Simulation summary

Compound, Space group, Case, Functional, Remark, Substitution energy [eV]
In3Al4As5Sb2, Cm, "Pb substituting for In (site 2 of 3), 1 in 9", HSE06, doubtful: it includes the strain energy of another functional's geometry, 1.63
monoclinic As2Se3, C2/m, "As-site Te (6-fold site), 1/12 substitution", r2SCAN+rVV10, doubtful, 0.96
orthorhombic scandium indium manganese selenide ScInMnSe3, Cmcm, "In-site Pb, 1/6 substitution", r2SCAN, not the ground state, 0.35
monoclinic Cu2CdSnSSe3, Cm, "Se-site I (site 2 of 2), 1/12 substitution", PBEsol, -, 0.63
rhombohedral lead tin oxide PbSnO3, R-3, "Sn-site Sb, 1/8 substitution", MACE-MPA-0 (machine-learned potential), -, 0.16
tetragonal LaScTiIr2 intermetallic, I-4m2, "Sc-site Zr, 1/5 substitution", HSE06, -, 0.18
trigonal cobalt aluminum silicide Co2AlSi2, P-3m1, "Al-site Sn, 1/9 substitution", rVV10, doubtful: it includes the strain energy of another functional's geometry, 2.30
tetragonal ScCoAl5 intermetallic, P4/mmm, "Co-site Mn, 1/4 substitution", LDA, doubtful: it includes the strain energy of another functional's geometry, 1.31
rhombohedral scandium carbide Sc3C2, R-3c, "Sc-site Ti, 1/18 substitution", r2SCAN, -, -0.02
monoclinic magnesium gold fluoride MgAu2F8, P21/c, "F-site Cl (site 1 of 4), 1/32 substitution", PBEsol, -, 1.51
WC-type ZrTe, -, "Zr-site W, 1/18 substitution", PBEsol, -, 4.15
tetragonal Sn2Si3C2Ge3, I-4m2, "Si-site Pb (next to 4 C), 1/15 substitution", r2SCAN+SOC, doubtful: it includes the strain energy of another functional's geometry, 0.33
Zn4S3Se, Cm, "Br substituting for S (site 1 of 6), 1 in 12", MACE-MPA-0 (machine-learned potential), -, 0.44
cubic TiCu2Al intermetallic, Fm-3m, "Ti-site Ga, 1/8 substitution", PET-OMAD-S (machine-learned potential), -, 1.03
orthorhombic zirconium aluminum antimonide Zr5Al2Sb, Fmmm, "Sb-site Sn, 1/4 substitution", HSE06, doubtful: it includes the strain energy of another functional's geometry, 0.83
cubic MnRuNiAl intermetallic, F-43m, "Ru-site Fe, 1/8 substitution", MACE-MPA-0 (machine-learned potential), -, 0.33
kesterite Cu2ZnGeS4, I-4, "Sn substituting for Zn, 1 in 5", PBEsol, -, 2.09
tetragonal Mn2Ir2Co2GaSi, P-4m2, "Ga-site In, 1/4 substitution", PBEsol, -, 1.20
Cd2Zn3S2Se3, Imm2, "Ga substituting for Zn (next to 2 S and 2 Se), 1 in 9", BLYP, doubtful: it includes the strain energy of another functional's geometry, 1.16
wurtzite MgTe, -, "Mg-site Mo, 1/24 substitution", WC, doubtful: it includes the strain energy of another functional's geometry, 4.87
hexagonal GeI2, P63mc, "Ge-site Ga, 1/8 substitution", LDA, doubtful: it includes the strain energy of another functional's geometry, 0.15
orthorhombic GaAl3N2Sb2, Cmm2, "Sb-site Se, 1/8 substitution", r2SCAN, -, -1.06
trigonal Mg2Cd4Se5Te, P3m1, "Mg-site Be (next to 3 Se and 1 Te), 1/8 substitution", r2SCAN, -, 1.85
trigonal Sn5Ge5Si2, P3m1, "Ge-site Pb (site 1 of 5), 1/15 substitution", r2SCAN, -, 0.62
trigonal Mg6Ir2Ag intermetallic, P-3m1, "Mg-site Al (next to 4 Ir and 10 Mg), 1/24 substitution", HSE06, -, -0.35
hexagonal Ti3C2Si, P63/mmc, "C-site Ge, 1/16 substitution", LDA, doubtful: it includes the strain energy of another functional's geometry, 3.91
tetragonal Hg2SnSiP4, I-4, "P-site Te, 1/16 substitution", r2SCAN+SOC, doubtful: it includes the strain energy of another functional's geometry, 1.02
rhombohedral Au2Sn3 intermetallic, R-3c, "Au-site Cd, 1/12 substitution", PBEsol, -, 0.73
monoclinic GeSi3C3Sn, C2, "C-site P (site 4 of 4), 1/12 substitution", r2SCAN, -, -0.53
tetragonal TiAu3Zn2 intermetallic, P4/mmm, "Zn-site Cu, 1/8 substitution", PBEsol, -, 0.36
triclinic SrSiO3, P-1, "O-site Se (site 7 of 9), 1/18 substitution", HSE06, doubtful: it includes the strain energy of another functional's geometry, 4.55
beta′-MoO3, P21/c, "Co substituting for Mo (site 1 of 2), 1 in 8", HSE06, doubtful: it includes the strain energy of another functional's geometry, 8.80